Computed values

- Ag5FCl4 [I4/mmm], on the lattice of Ag5FBr4: PBEsol (remark: doubtful) hole effective mass (harmonic mean over directions) 2.274 mₑ
- C15 CaAl2 [Fd-3m]: PBEsol cell length a 7.943 Å, crystallographic density D_x 2.493 g/cm3, average nearest-neighbour interatomic distance 2.970 Å, min. Ca–1NN distance 3.293 Å, maximum first-shell Ca–neighbour separation r_max 3.440 Å; vs lab value: a = 8.04 Å (C15 (Cu2Mg type), diffraction), density 2.405 g/cm³ (X-ray density)
- Li₂BC₂ [I4/mmm, no. 139]: SevenNet-l3i5 (machine-learned potential) polycrystalline shear modulus in the Voigt-Reuss-Hill approximation 34.42 GPa, Young's modulus (Voigt–Reuss–Hill average) 91.39 GPa, stiffness matrix element C11 121.3 GPa, stiffness matrix element C12 112.2 GPa, stiffness matrix element C13 -7.11 GPa, stiffness matrix element C33 373.2 GPa
- GeHfO₄ [P6₃mc, no. 186]: r²SCAN enthalpy of formation -2.6 eV per atom
- Ba₂RuTaO₆ [P4/mmm, no. 123], +1% biaxial strain parallel to (001): PET-OMat-S (machine-learned potential) mean atomic volume 14 Å^3/atom
- RbKSn₂O₃ [R3̄m, no. 166], +1% biaxial strain parallel to (0001): SevenNet-0+D3(BJ) (machine-learned potential) ΔE vs. the undeformed cell 1.259 meV/atom, average in-plane normal stress (+ tensile, − compressive) 0.900 GPa
- Fe5Ni [Cmmm], +1.5% biaxial strain in the (001) plane: PET-OMat-S (machine-learned potential) ΔE vs. the undeformed cell 4.553 meV/atom, average in-plane normal stress (+ tensile, − compressive) 4.094 GPa
- MgTi₂O₅ [Pmmn, no. 59]: BLYP relative total energy (Cmcm phase taken as zero) 120.7 meV/atom
- Li₂NbBiO₆ [R3̄, no. 148]: PET-MAD-S 1.6 (machine-learned potential) (remark: without LO-TO splitting) highest-frequency Γ mode without LO–TO splitting 786 cm⁻¹
- RuPd [P4/mmm, no. 123]: PBE mean atomic volume 14 Å^3/atom
- ordered Ga₀.₅Al₀.₅P₀.₂₅Sb₀.₇₅ [Pm, no. 6], +2.25% biaxial strain parallel to (001): PBEsol cell length a 7.087 Å, cell length b 4.306 Å, length of lattice vector c 7.190 Å, crystallographic density D_x 4.463 g/cm3, average nearest-neighbour interatomic distance 2.539 Å, min. Ga–1NN distance 2.401 Å
- CoPdPt₂Ge₂Si₂ [I4mm, no. 107], +1% biaxial strain parallel to (001): PET-OMAD-S (machine-learned potential) mean atomic volume 14 Å^3/atom